Computed values

Compound & Symmetry & Theory & Remark & Energy relative to the composition-weighted average of Pb$_{2}$ZnO$_{2}$Br$_{2}$ and Pb$_{2}$ZnO$_{2}$Cl$_{2}$ in their C2/m forms [meV per atom] \\
\hline
monoclinic Pb$_{2}$ZnO$_{2}$BrCl & Cm, No. 8 & hybrid DFT (HSE06) & doubtful: it includes the strain energy of another functional's geometry & 1.309 \\